{"formula": "SnGeSi₅C₅", "sg": "Cm", "xc": "DFT (LDA)", "remark": "doubtful: it includes the strain energy of another functional's geometry", "ΔE_mix vs. Cm Ge₂Si₅C₅ and Cm Sn₂Si₅C₅ [meV/atom]": -33.71}